Computed values

AgTe3 (space group Im-3m)
functional: G0W0 from r2SCAN
electron λ_inel (5 eV, G₀W₀): 3.8 nm
τh at 2 eV (G₀W₀): 4.3 fs
G0W0 hole inelastic mean free path at 2 eV: 3.9 nm

orthorhombic S2 Te3 Y2 (space group #63), start: r²SCAN
functional: G0W0 from r2SCAN
electron λ_inel (5 eV, G₀W₀): 1.8 nm